Calculated properties

compound	symmetry	theory	remark	alloy formation enthalpy from the Cm parent compounds Ge2Sb2Te5 and Ge2Bi2Te5 [meV atom⁻¹]
Ge2BiSbTe5	Cm	optB88-vdW	doubtful: it includes the strain energy of another functional's geometry	2.225